[optB86b-vdW] VOCl (Pmmn) (remark: in its own antiferromagnetic order): magnetic moment = 0.00 μB/atom